ZnGa3ON3 [P1], Ga vacancy, site 1a at 0.5 0.0 0.51; r2SCAN with HSE06 band edges (remark: further charges may be stable); (+3/+1) thermodynamic transition level above the valence band edge: 0.84 eV; (+3/+1) thermodynamic transition level below the conduction band edge: 1.77 eV; (+1/0) thermodynamic transition level above the valence band edge: 1.23 eV; (+1/0) thermodynamic transition level below the conduction band edge: 1.38 eV; (0/-1) thermodynamic transition level above the valence band edge: 1.43 eV; (0/-1) thermodynamic transition level below the conduction band edge: 1.18 eV
PbSnTe2 [P4/mmm], Pb vacancy, in the growth that favours it most; r2SCAN+rVV10 with HSE06 band edges (remark: Its formation energy is below zero at every Fermi level, so either the crystal takes up this defect in bulk, or a competing phase that would limit it isn't listed); defect formation energy ΔHD,q (q = 0, EF = EV): -0.52 eV; defect formation energy ΔHD,q (q = -1, EF = EV): -0.52 eV; defect formation energy ΔHD,q (q = -2, EF = EV): -0.52 eV
alpha-tin(II) selenide, Sn-site vacancy, in the growth environment that most promotes this defect; r2SCAN+rVV10 with HSE06 band edges; formation energy with the Fermi level at midgap: 0.55 eV
Ba3Sc4O9 [R-3m], (01-12) surface, ending in BaO over O, from the bulk band edges; HSE06 hybrid DFT; electron affinity (EA): -0.05 eV